compound, symmetry, method, direct absorption edge (α = 1 μm⁻¹) [eV], calculated blueshift of the absorption onset from the bandgap [eV], direct absorption edge (α = 10 μm⁻¹) [eV], coefficient of direct absorption for 589 nm light [per μm], ideal solar cell efficiency for a 0.5 μm thick absorber with direct absorption only [%]
monoclinic Cs2MnP4O12, "P2_1/c, no. 14", r2SCAN+U shifted to the HSE06 gap, 6.79, 1.08, 8.39, 0.00, 0.0
tetragonal K2Pa2O5F2, "I4/mmm, no. 139", r2SCAN shifted to the HSE06 gap + spin-orbit coupling, 4.85, 0.75, 5.58, 0.00, 0.0
monoclinic Sr2Ni(BO3)2, "C2/m, no. 12", r2SCAN+U shifted to the HSE06 gap, 5.64, 0.21, 5.82, 0.00, 0.0
Na2NiFeF7, Imma, r2SCAN+U shifted to the HSE06 gap, 4.43, 0.71, 5.29, 0.00, 0.1
FrRbTeF6, P3, r2SCAN shifted to the HSE06 gap, 6.22, 0.05, 6.24, 0.00, 0.0
monoclinic BaCdB2O5, "C2, no. 5", r2SCAN shifted to the HSE06 gap, 4.98, 0.44, 6.47, 0.00, 0.0
MgGaRhO4, P4122, r2SCAN shifted to the HSE06 gap, 3.96, 0.23, 4.40, 0.00, 0.1
rhombohedral LiAgPb2F6, "R-3, no. 148", r2SCAN shifted to the HSE06 gap, 5.23, 0.22, 6.08, 0.00, 0.0
triclinic CsPuSn2Br8, "P-1, no. 2", r2SCAN+rVV10 shifted to the HSE06 gap, 3.47, 0.51, 5.05, 0.00, 1.4
TlMn(BO3)2, P-1, r2SCAN+U shifted to the HSE06 gap, 3.20, 0.17, 4.03, 0.00, 2.1
triclinic C19H14N2O3, "P-1, no. 2", r2SCAN+rVV10 shifted to the HSE06 gap, 3.74, 0.03, 3.80, 0.00, 0.4
trigonal CsRbPbF6, "P312, no. 149", r2SCAN shifted to the HSE06 gap, 6.17, 0.33, 6.34, 0.00, 0.0
monoclinic Y4Al2O9, -, r2SCAN shifted to the HSE06 gap, 6.17, 0.13, 6.86, 0.00, 0.0
monoclinic KZn(BH4)Cl2, "P2_1/m, no. 11", r2SCAN shifted to the HSE06 gap, 6.53, 0.05, 6.89, 0.00, 0.0
trigonal SrTiV2O8, "P-3m1, no. 164", r2SCAN shifted to the HSE06 gap, 4.12, 0.36, 4.20, 0.00, 0.0
K2Hg2PtCl8, C2/m, r2SCAN+rVV10 shifted to the HSE06 gap, 3.50, 0.28, 5.32, 0.00, 1.2
monoclinic C15H16N2O5, "P2_1, no. 4", r2SCAN+rVV10 shifted to the HSE06 gap, 3.65, 0.01, 3.70, 0.00, 0.7
tetragonal LiAlBr4, "P-42c, no. 112", r2SCAN+rVV10 shifted to the HSE06 gap, 5.89, 0.27, 6.45, 0.00, 0.0
triclinic C14H13Cl2NO2S, "P-1, no. 2", r2SCAN+rVV10 shifted to the HSE06 gap, 4.50, 0.02, 4.80, 0.00, 0.0
triclinic C13H13ClCuN2O3, "P-1, no. 2", r2SCAN+rVV10 shifted to the HSE06 gap, 3.81, 0.61, 3.92, 0.00, 0.5
monoclinic C2H6BaN4O5, "P2_1/c, no. 14", r2SCAN+rVV10 shifted to the HSE06 gap, 5.92, 0.02, 5.92, 0.00, 0.0
orthorhombic PbLa3VO8, "Cmcm, no. 63", r2SCAN shifted to the HSE06 gap, 4.02, 0.12, 4.19, 0.00, 0.0
rhombohedral FeGaF6, "R-3, no. 148", r2SCAN+U shifted to the HSE06 gap, 5.44, 0.21, 6.03, 0.00, 0.0
orthorhombic LiAgSnCl4, "Imma, no. 74", r2SCAN+rVV10 shifted to the HSE06 gap, 4.12, 0.31, 4.26, 0.00, 0.0